Calculated properties

Task: estimate the EAM (force field) result for tetragonal Ni4Co3Mo [I4/mmm, No. 139].
Answer: shear modulus (VRH average) 49.45 GPa, Young's modulus (Voigt–Reuss–Hill average) 134.6 GPa, elastic constant C11 178.8 GPa, elastic constant C12 159.2 GPa, elastic constant C13 149.9 GPa and elastic constant C33 181.8 GPa

Task: estimate the PET-MAD-S 1.6 (machine-learned potential) result for PdCuSn [I4/mmm].
Answer: shear modulus (VRH average) 34.63 GPa, Young's modulus (Voigt–Reuss–Hill average) 94.07 GPa, elastic constant C11 138.6 GPa, elastic constant C12 89.76 GPa, elastic constant C13 96.38 GPa and elastic constant C33 154.7 GPa

Q: What does SevenNet-0 (machine-learned potential) give for monoclinic Sn2TlAl3La3 [Cm, No. 8]?
A: The shear modulus (VRH average) is 13.64 GPa, the Young's modulus (Voigt–Reuss–Hill average) is 37.60 GPa, the frequency of the highest optical mode at Γ in the computed cell is 353.2 cm-1, the ν_VRH is 0.378, the longitudinal sound speed in the polycrystalline material is 3.323 km/s and the aggregate shear-wave velocity VS is 1.471 km/s.

Q: What does SevenNet-l3i5 (machine-learned potential) give for rhombohedral GaNi2La [R-3m, No. 166]?
A: The shear modulus (VRH average) is 30.10 GPa, the Young's modulus (Voigt–Reuss–Hill average) is 81.47 GPa, the elastic constant C11 is 146.1 GPa, the elastic constant C12 is 72.32 GPa, the elastic constant C13 is 64.80 GPa and the elastic constant C33 is 138.2 GPa.

Q: What does MACE-MPA-0 (machine-learned potential) give for monoclinic Al3Ga2PSb2As2 [C2, No. 5]?
A: The shear modulus (VRH average) is 31.04 GPa, the Young's modulus (Voigt–Reuss–Hill average) is 80.10 GPa, the frequency of the highest optical mode at Γ in the computed cell is 371.8 cm-1, the energy relative to the composition-weighted average of Ga2Al3PAs4 and Ga2Al3PSb4 in their Imm2 forms is 14.58 meV atom⁻¹, the ν_VRH is 0.290 and the Vickers hardness (empirical model) is 4.687 GPa.

Task: estimate the MACE-MPA-0 (machine-learned potential) result for tetragonal AlPtPd2 [P4/mmm, No. 123].
Answer: shear modulus (VRH average) 64.98 GPa, Young's modulus (Voigt–Reuss–Hill average) 172.8 GPa, energy relative to the composition-weighted average of Pt3Al and Pd3Al in their Pm-3m forms -7.052 meV atom⁻¹, ν_VRH 0.330, longitudinal sound speed in the polycrystalline material 4.621 km/s and aggregate shear-wave velocity VS 2.328 km/s

Task: estimate the PET-OMat-S (machine-learned potential) result for tetragonal Al2Co3W [P4/mmm, No. 123].
Answer: shear modulus (VRH average) 120.8 GPa, Young's modulus (Voigt–Reuss–Hill average) 302.5 GPa, elastic constant C11 354.9 GPa, elastic constant C12 121.3 GPa, elastic constant C13 147.7 GPa and elastic constant C33 288.4 GPa

Task: estimate the PET-OMAD-S (machine-learned potential) result for orthorhombic Ga3In2P4As [Imm2, No. 44].
Answer: shear modulus (VRH average) 35.06 GPa, Young's modulus (Voigt–Reuss–Hill average) 89.86 GPa, frequency of the highest optical mode at Γ in the computed cell 359.2 cm-1, ν_VRH 0.281, Vickers hardness (empirical model) 5.294 GPa and longitudinal sound speed in the polycrystalline material 4.960 km/s

Task: estimate the MACE-MPA-0 (machine-learned potential) result for orthorhombic Pd2Cr2WMo3N2 [Fmmm, No. 69].
Answer: shear modulus (VRH average) 87.25 GPa, Young's modulus (Voigt–Reuss–Hill average) 234.9 GPa, frequency of the highest optical mode at Γ in the computed cell 675.6 cm-1, energy relative to the composition-weighted average of Mo2CrPdN and W2CrPdN in their P4/mmm forms 1.696 meV atom⁻¹, ν_VRH 0.346 and longitudinal sound speed in the polycrystalline material 6.006 km/s

Task: estimate the MACE-MPA-0 (machine-learned potential) result for orthorhombic Rb4O8I3Cl [Imm2, No. 44].
Answer: shear modulus (VRH average) 9.04 GPa, Young's modulus (Voigt–Reuss–Hill average) 23.44 GPa, frequency of the highest optical mode at Γ in the computed cell 756.7 cm-1, energy relative to the composition-weighted average of RbO2Cl and RbO2I in their Cmcm forms 18.00 meV atom⁻¹, ν_VRH 0.297 and longitudinal sound speed in the polycrystalline material 2.800 km/s

Task: estimate the DFT-PBEsol result for orthorhombic Zn2Hg3SeTe4 [Imm2, No. 44].
Answer: shear modulus (VRH average) 17.08 GPa, Young's modulus (Voigt–Reuss–Hill average) 45.69 GPa, ν_VRH 0.338, longitudinal sound speed in the polycrystalline material 3.112 km/s, aggregate shear-wave velocity VS 1.541 km/s and Debye temperature (elastic) 164.8 K

Task: estimate the EAM (force field) result for CoNiCu2 [P3m1].
Answer: shear modulus (VRH average) 60.45 GPa, Young's modulus (Voigt–Reuss–Hill average) 158.8 GPa, elastic constant C11 244.8 GPa, elastic constant C12 120.5 GPa, elastic constant C13 71.72 GPa and elastic constant C33 263.1 GPa

Q: What does SevenNet-0 (machine-learned potential) give for BaSbO3 [R-3]?
A: The shear modulus (VRH average) is 49.55 GPa, the Young's modulus (Voigt–Reuss–Hill average) is 131.7 GPa, the elastic constant C11 is 192.0 GPa, the elastic constant C12 is 101.7 GPa, the elastic constant C13 is 93.69 GPa and the elastic constant C33 is 191.2 GPa.

Q: What does EAM (force field) give for tetragonal CuNiCo [P4mm, No. 99]?
A: The shear modulus (VRH average) is 70.48 GPa, the Young's modulus (Voigt–Reuss–Hill average) is 184.0 GPa, the elastic constant C11 is 281.6 GPa, the elastic constant C12 is 66.02 GPa, the elastic constant C13 is 130.3 GPa and the elastic constant C33 is 203.8 GPa.

Task: estimate the PET-OMat-S (machine-learned potential) result for orthorhombic CoFe3Mn2Sc2C2 [Fmmm, No. 69].
Answer: shear modulus (VRH average) 77.36 GPa, Young's modulus (Voigt–Reuss–Hill average) 202.8 GPa, frequency of the highest optical mode at Γ in the computed cell 627.5 cm-1, energy relative to the composition-weighted average of ScMnCo2C and ScMnFe2C in their P4/mmm forms -3.138 meV atom⁻¹, ν_VRH 0.311 and longitudinal sound speed in the polycrystalline material 6.565 km/s

Task: estimate the PET-OMAD-S (machine-learned potential) result for monoclinic PbCs2Br4 [C2/m, No. 12].
Answer: shear modulus (VRH average) 7.93 GPa, Young's modulus (Voigt–Reuss–Hill average) 20.32 GPa, ν_VRH 0.282, longitudinal sound speed in the polycrystalline material 2.308 km/s, aggregate shear-wave velocity VS 1.272 km/s and Debye temperature (elastic) 125.1 K

Q: What does BEEF-vdW give for orthorhombic SnMg2Cs4Si [Amm2, No. 38]?
A: The shear modulus (VRH average) is 4.29 GPa, the Young's modulus (Voigt–Reuss–Hill average) is 11.24 GPa, the frequency of the highest optical mode at Γ in the computed cell is 332.0 cm-1, the energy relative to the composition-weighted average of Cs2MgSi and Cs2MgSn in their Cmcm forms is 0.451 meV atom⁻¹, the ν_VRH is 0.310 and the longitudinal sound speed in the polycrystalline material is 2.215 km/s.

Task: estimate the PET-OMat-S (machine-learned potential) result for hexagonal BiIrZr6Sb [P-6, No. 174].
Answer: shear modulus (VRH average) 46.40 GPa, Young's modulus (Voigt–Reuss–Hill average) 121.8 GPa, frequency of the highest optical mode at Γ in the computed cell 214.9 cm-1, energy relative to the composition-weighted average of Zr6IrSb2 and Zr6IrBi2 in their P-62m forms -1.383 meV atom⁻¹, ν_VRH 0.313 and longitudinal sound speed in the polycrystalline material 4.401 km/s

Task: estimate the DFT-PBEsol result for trigonal Al2B6N5P3 [P3m1, No. 156].
Answer: shear modulus (VRH average) 136.6 GPa, Young's modulus (Voigt–Reuss–Hill average) 336.8 GPa, elastic constant C11 382.6 GPa, elastic constant C12 130.6 GPa and elastic constant C13 74.58 GPa

Task: estimate the PET-OMat-S (machine-learned potential) result for orthorhombic Ni6Pt5PdFe2Mn2 [Fmm2, No. 42].
Answer: shear modulus (VRH average) 88.59 GPa, Young's modulus (Voigt–Reuss–Hill average) 228.0 GPa, frequency of the highest optical mode at Γ in the computed cell 253.1 cm-1, energy relative to the composition-weighted average of MnFePt3Ni3 and MnFePd3Ni3 in their Pmmm forms 0.751 meV atom⁻¹, ν_VRH 0.287 and longitudinal sound speed in the polycrystalline material 4.767 km/s

Task: estimate the MACE-MPA-0 (machine-learned potential) result for tetragonal Au2MnMg [P4/mmm, No. 123].
Answer: shear modulus (VRH average) 30.14 GPa, Young's modulus (Voigt–Reuss–Hill average) 81.69 GPa, elastic constant C11 112.8 GPa, elastic constant C12 87.43 GPa, elastic constant C13 85.45 GPa and elastic constant C33 105.0 GPa

Q: What does rVV10 give for Pd2SeS3 [Pc]?
A: The shear modulus (VRH average) is 20.88 GPa, the Young's modulus (Voigt–Reuss–Hill average) is 54.02 GPa and the ν_VRH is 0.294.

Task: estimate the PET-MAD-S 1.6 (machine-learned potential) result for monoclinic Zn2HgCdTe2Se2 [Pm, No. 6].
Answer: shear modulus (VRH average) 18.04 GPa, Young's modulus (Voigt–Reuss–Hill average) 47.90 GPa, frequency of the highest optical mode at Γ in the computed cell 197.8 cm-1, energy relative to the composition-weighted average of CdHgZn2Te4 and CdHgZn2Se4 in their Pm forms 11.41 meV atom⁻¹, ν_VRH 0.328 and longitudinal sound speed in the polycrystalline material 3.376 km/s

Task: estimate the MEAM (force field) result for monoclinic CuAg5 [Cm, No. 8].
Answer: shear modulus (VRH average) 34.97 GPa, Young's modulus (Voigt–Reuss–Hill average) 95.46 GPa, ν_VRH 0.365, longitudinal sound speed in the polycrystalline material 3.972 km/s, aggregate shear-wave velocity VS 1.833 km/s and Debye temperature (elastic) 243.8 K